Computed values

## ZrPtS₃Se in Pm
evGW0@r²SCAN results
computed direct band gap: 1.829 eV
median of the energy distribution of optical transitions: 4.578 eV

## As2TeSeBr2 in Pm
r²SCAN+rVV10 results
ΔEf: -0.4 eV/atom